First-principles data

- substitutional chlorine impurity (Cl_O) in amorphous In₂O₃, on the site of a host O formerly bound to In (2.09 Å), In (2.14 Å), In (2.21 Å) and In (2.27 Å): r2SCAN meta-GGA (remark: a learned potential made the glass; not checked against measurements; one site in one model; a lower form of another sort isn't counted) V_O filling energy per ½Cl₂ (charge +2 vacant, +1 occupied, ε_F at the CBM, negative if energy is released) -1.15 eV